Calculated properties

HSE06 predicts that SbAl3P4 in P3m1 (remark: without LO-TO splitting) has a highest optical phonon frequency at Γ of 458 cm^-1.
PBEsol predicts that ZnPt2TiLa in I-4m2 ((100) in-plane biaxial strain of +2.25%) (remark: without LO-TO splitting) has a highest optical phonon frequency at Γ of 231 cm^-1.
r²SCAN gives AlMgBa in I4/mmm (remark: without LO-TO splitting) a highest optical phonon frequency at Γ of 292 cm^-1.
PBEsol predicts that Nb2Ag in P4/nmm (remark: without LO-TO splitting) has a highest optical phonon frequency at Γ of 232 cm^-1.